{"compound": "AgCrTiS4", "space_group": "I212121", "system": "As_S center (next to 1 Ag, 2 Cr and 1 Ti), substituted fraction x = 1/16", "method": "DFT-PBEsol", "total magnetic moment per cell [μB]": 10.91, "maximum spin magnetic moment on a single atom [μB]": 2.623}
{"compound": "ordered GaP0.5Sb0.5", "space_group": "P3m1", "system": "(11-20) surface plane, 10.2 Å slab", "method": "SCAN+rVV10", "electron affinity χ [eV]": 3.95}
{"compound": "Cd5ZnSe3Te3", "space_group": "P3m1", "system": "neutral V_Te center (site 1 of 3), 36-atom supercell, referenced to the pure elements", "method": "DFT (LDA)", "remark": "doubtful: it includes the strain energy of another functional's geometry", "E_f [eV]": 2.86}
{"compound": "ScBN2", "space_group": "P3m1", "method": "WC", "mean atomic volume [Å3/atom]": 10.0}